First-principles data

Compound & Space group & Theory & Remark & top zone-centre optical mode [cm⁻¹] \\
\hline
Ce2TiO6 & P-3m1 & r²SCAN+rVV10 & without LO-TO splitting & 608 \\
hexagonal Hf$_{2}$Zr$_{2}$Al$_{3}$ intermetallic & P6/mmm & N12 & without LO-TO splitting & 394 \\
triclinic C$_{22}$H$_{4}$F$_{8}$O$_{2}$ & P$\bar{1}$ & r²SCAN+D3(BJ) & without LO-TO splitting & 3226 \\
tetragonal niobium molybdenum carbide (Nb$_{3}$MoC$_{4}$) & I4/mmm & PET-MAD-S 1.6 (machine-learned potential) & without LO-TO splitting & 551 \\